Calculated properties

| compound | symmetry | case | functional | remark | result |
|---|---|---|---|---|---|
| cobalt metal (Co) | P6₃/mmc, #194 | cleavage along a (0001) plane decorated with F interstitials, fluorine sheet concentration 4.78/nm², equivalent to 1 in every 4 primitive planar cells, neutral supercell, split at an interlayer distance of 1.98 Å | RPBE on rescaled PBEsol geometries | not checked against measurements | change in work of separation per F solute atom vs. the undoped crystal, without surface relaxation -3.95 eV; peak tensile stress in unrelaxed cleavage, approximated by the stress at PBEsol's peak-stress opening 8.40 GPa; relative change in cohesive strength vs. the pure crystal (estimated at the separation where the PBEsol traction peaks) -71.0 % |
| tantalum(III) nitride (TaN) | P6̄m2, #187 | decohesion at a (101̄0) layer of fluorine atoms substituting for nitrogen, WC-type structure, 2.95 F per nm² or 1 per 4 primitive surface cells, neutral cell, cleaved between planes 1.70 Å apart, N-terminated on one side and Ta-terminated on the other | r²SCAN | not checked against measurements; r2SCAN probably overstates the clean faces' magnetism | change in work of separation per F solute atom vs. the undoped crystal, without surface relaxation -5.67 eV; maximum traction under rigid separation 45.8 GPa; relative change in maximum cleavage stress compared with the pristine crystal -27.1 % |